- monoclinic HfO2 in P21/c, #14, Co_i, charge +1, spin 1, about Ci symmetry, nucleus: O with 1 Co at 2.04 Å and 3 Hf at 2.11 to 2.15 Å, 2.04 Å from the atom with the most spin, mean of 2 alike: HSE06 isotropic ¹⁷O hyperfine coupling a -16.7 MHz, axial ¹⁷O hyperfine coupling b (A∥ = a + 2b) -3.38 MHz, quadrupole coupling eQVzz/h of ¹⁷O 1.94 MHz, field-gradient asymmetry η 0.71, net spin on the atom (in its Voronoi cell) 0.026 electrons, net s spin on the atom (in its PAW sphere) 0.004 electrons
- 3C-SiC, H_i–V_C center, minimum-energy configuration at every charge state: HSE06 (remark: not checked against measurements) lowest principal value of the elastic dipole (positive if it expands the crystal) (charge 0) -12.2 eV, middle principal value of the elastic dipole (positive if it expands the crystal) (charge 0) 7.0 eV, highest principal value of the elastic dipole (positive if it expands the crystal) (charge 0) 10.6 eV
- Re(0001) bearing 1.0 terrace Cl per nm², etch step *ReCl4 + *Cl → ReCl5(g) (the Re is an adatom, and takes Cl from the terrace), A = 1.05 nm² per surface cell: rev-vdW-DF2//r2SCAN+rVV10 (remark: not checked against measurements; a structure isn't fully relaxed; the open-shell product is less sure) desorption energy of the gaseous product (from its lowest adsorbed form found) 5.28 eV
- 3-hexyne adsorbed on amorphous SiO2 with 2.1 OSiMe3 and 2.1 OH per nm², coverage 0.69 per nm², reacted: C7H13 (with CH3 from the surface, on Si): ωB97M-V//r2SCAN+rVV10 (remark: not checked against measurements; one small patch, and a learned potential made the glass; the surface is metastable, as it has a lower form; other products may be lower) reactive adsorption energy from the gas (negative if exothermic) -1.59 eV
- Ir-Al compound IrAl in Pm-3m, #221: RPBE on rescaled r2SCAN geometries (remark: not checked against measurements) bulk ballistic conductance per area at 300 K (along [001]) 0.345 ×10¹⁵ S/m²
- gas-phase dissociative electron attachment e⁻ + SnH2Me2 → SnHMe2⁻ + H: PBE0-D3(BJ)//ωB97X-D3(BJ) (remark: not checked against measurements) thermochemical threshold energy at 0 K 1.59 eV
- tetragonal rutile SnO2, Ni_Sn, defect charge q = 0, n_def = 1 × 10^20 cm^-3, orientation-averaged: r2SCAN + T-matrix and Boltzmann transport (remark: this method missed its lab check) lattice thermal conductivity at 300 K (free paths limited by boundaries to 20 nm) 10.5 W/(m K), lattice thermal conductivity at 300 K (free paths limited by boundaries to 100 nm) 19.3 W/(m K), lattice thermal conductivity at 300 K (free paths limited by boundaries to 1000 nm) 30.5 W/(m K)
- gaseous CF3CH=CHCF3⁻, doublet, anion of: (E)-1,1,1,4,4,4-hexafluoro-2-butene: ωB97X-D3(BJ) zero-point energy 1.573 eV
- Hf2Si in I4/mcm, interstitial O: PBEsol (remark: not checked against measurements) formation energy relative to that of O's most stable site (extreme Hf-rich limit, where a native defect costs no energy) 0.00 eV, formation energy relative to that of O's most stable site (extreme Si-rich limit, where a native defect costs no energy) 0.00 eV, formation energy relative to that of O's most stable site (chemical potentials midway between their two extremes) 0.00 eV
- (110) face of bare tungsten, ordered monolayer of the alcohol C18H38O (R-OH → RO* + ½ H2, R = octadecyl), molecules packed at 4.72 per nm², 1 to a cell: BEEF-vdW on rev-vdW-DF2 geometries (remark: not checked against measurements) reaction energy per molecule (from the uncoated surface and the gas, negative if favourable) -2.40 eV, work function of the uncoated surface 5.07 eV
- bare copper(111), reaction C6H9* + H2 → hexyne + H* at a full inhibitor layer of 3-hexyne (bound by hexyne → C6H9* + ½ H2; 2.7 per nm²), 1.48 nm² supercell, gas pressure 10 Pa: transition-state theory on r2SCAN+rVV10 (remark: this method missed its lab check on layers' densities and losses; a higher saddle may lie on the way) Arrhenius activation energy of the reaction from the adsorbed state (250 °C) 0.52 eV, log10 of the prefactor of the reaction from the adsorbed state in s⁻¹ (250 °C) 11.6, log10 of the rate constant of the reaction from the adsorbed state in s⁻¹ (250 °C) 6.7, log10 of the reverse rate constant in s⁻¹ (250 °C) -1.2, log10 of the reaction probability per collision (250 °C) -7.0
- SiFN(CH3)2 surface species on a NiSi2(111) slab with silicon termination: RPBE//rev-vdW-DF2 (remark: the same calculation in rev-vdW-DF2 missed its lab check) formation energy (against CH4(g), NH3(g), SiH4(g), HF(g) and H2(g)) 1.05 eV
- bare amorphous InGaZnO4, recoil ejection of O from the surface, kick along the outward normal to the O atom, which has 1 O-In and 1 O-Ga bonds to the surface and is outermost, 1.16 nm² cell at 0 K, one trajectory after a recoil of 6.035 eV: r2SCAN molecular dynamics (remark: a learned potential made the glass) greatest force pulling the O back 5.14 eV/Å, rise of the O at the greatest force 0.71 Å, angle of its flight from the normal (as the O comes clear) 23 degrees, kinetic energy of its lateral motion (as the O comes clear) 0.07 eV, kinetic energy of the slab (as the O comes clear) 0.24 eV, largest displacement in the slab (as the O comes clear) 0.32 Å
- the reaction MoCl3* → MoCl2* + Cl* on Mo/N-terminated β-Mo2N(001): RPBE//rev-vdW-DF2 (remark: the top lies below the separated reactants or products) activation barrier from the adsorbed reactant -0.01 eV
- metathesis reaction SiHCl3 + TiCl4 → SiCl4 + TiHCl3 in the gas phase: transition-state theory with Eckart tunneling on PBE0-D3(BJ)//ωB97X-D3(BJ) (remark: not checked against measurements) log10 of the rate constant in cm³ molecule⁻¹ s⁻¹ (100 °C, high-pressure limit) -30.8, log10 of the rate constant in cm³ molecule⁻¹ s⁻¹ (200 °C, high-pressure limit) -27.4, log10 of the rate constant in cm³ molecule⁻¹ s⁻¹ (300 °C, high-pressure limit) -25.2, log10 of the rate constant in cm³ molecule⁻¹ s⁻¹ (400 °C, high-pressure limit) -23.6
- polar orthorhombic (Pca21) Hf0.5Zr0.5O2 with La on 6.25% of the cation sites and Ta on 6.25% of the cation sites, stress-free, one quasi-random Hf14Zr14La2Ta2O64 cell: r2SCAN (remark: not checked against measurements) mean optical permittivity 4.91